Computed values

Crystal	Symmetry	Case	Method	Remark	Result
Mg9Si5	P63/m	Li_Si defect (site 2 of 3), 1 in every 10 substituted	r2SCAN	-	density of states within about 0.4 eV of the Fermi level 0.207 states/eV per atom
Pt3Cu4	I4/mmm	(001) surface, 12.1 Å film	r²SCAN+SOC	doubtful: it includes the strain energy of another functional's geometry	surface energy 1.97 J/m2
Mo2WGe6(010) slab	Immm	16.4 Å slab	optB88-vdW	doubtful: it includes the strain energy of another functional's geometry	surface energy 1.35 J/m2
CuNi3Y2	P63/mmc	-	r²SCAN+rVV10	-	density of states within about 0.4 eV of the Fermi level 0.565 states/eV per atom